InGaS3 (P61) | r2SCAN | average QTAIM charge of In 1.40 e | average QTAIM charge of Ga 1.32 e | average QTAIM charge of S -0.91 e
Sr2PtRuO6 (C2/m, #12) | r2SCAN | average Bader volume of Sr 15.3 Å3 | average Bader volume of Pt 12.7 Å3 | average Bader volume of Ru 10.4 Å3 | average Bader volume of O 11.7 Å3
CsNaLiSb (P2_1/m, #11) | r2SCAN+rVV10 | electron effective mass at 13° from [101] 0.18 mₑ | electron effective mass at 7° from [10−1] 0.24 mₑ | me* along b 0.29 mₑ
CoAl2S4 (Fd-3m) | r2SCAN | single-crystal elastic constant C11 133 GPa | single-crystal elastic constant C12 73.3 GPa | single-crystal elastic constant C44 67.8 GPa
YScP (I4/mmm, #139) | r2SCAN | unscreened plasma energy of the conduction electrons 3.02 eV | smallest principal value of unscreened ħω_p 2.40 eV | energy of the lowest plasmon mode 15.93 eV | solar energy absorption of an opaque layer 57 % | visible light transmittance of a 10 nm film 44 % | hyperbolic window width 0.00 eV
BaMn6O12 (C2/m) | r2SCAN+U | average Bader volume of Ba 24.8 Å3 | average Bader volume of Mn 7.0 Å3 | average Bader volume of O 12.0 Å3
CrSiSe2F (P4/mmm) | r2SCAN | Drude plasma frequency 3.98 eV | RMS Fermi velocity 4.68 ×10⁵ m/s | product of electrical resistivity ρ and carrier mean free path λ 17.1 ×10⁻¹⁶ Ω m² | smallest intraband plasma frequency 2.67 eV | maximum Drude plasma frequency 4.49 eV | resistivity scaling figure of merit ρλ for the best axis 14.3 ×10⁻¹⁶ Ω m²
HI3O8 (P2_1/c, #14) | r2SCAN + spin-orbit coupling | valence-band spin splitting Δv 0.00 meV | VB spin-splitting coefficient α 0.00 eV Å | spin splitting of the conduction band 0.00 meV | spin-splitting coefficient α for conduction electrons 0.00 eV Å
MnCo5Ga2 (I4/mmm, #139) | r2SCAN | reflectivity for light of wavelength 450 nm 48 % | reflectivity for light of wavelength 550 nm 55 % | reflectivity for light of wavelength 633 nm 56 % | reflectivity for light of wavelength 650 nm 56 %
CsKH4 (P1) | r2SCAN + spin-orbit coupling | valence-band spin splitting Δv 6 meV | spin splitting of the conduction band 0.00 meV
ErP3O9 (Cc, #9) | r2SCAN | volume 14.5 Å³/atom
Nb2P5 (Pnma, #62) | r2SCAN | reflectivity for light of wavelength 450 nm 45 % | reflectivity for light of wavelength 550 nm 45 % | reflectivity for light of wavelength 633 nm 45 % | reflectivity for light of wavelength 650 nm 45 %
Sb4Te3 (R-3m, #166), antimony-121 Mössbauer spectra | r2SCAN+rVV10 | mean IS (vs. InSb) -4.47 mm/s
La2Pt4GaSi3 (P-4m2, #115) | r2SCAN | absorption cross section per particle volume (C_abs/V) for a small sphere immersed in water, 400 to 700 nm 22 μm²/μm³ | absorption cross section per particle volume (C_abs/V) for a small sphere immersed in water, 700 to 1350 nm 6.8 μm²/μm³
Zr3TiGa2 (Cmmm) | r2SCAN | total magnetic moment per atom 0.00 Bohr magnetons per atom
Mn2PdAu (Pmmm, #47) | r2SCAN | minimum manganese–palladium bond distance d_min 2.70 Å | minimum manganese–gold bond distance d_min 2.78 Å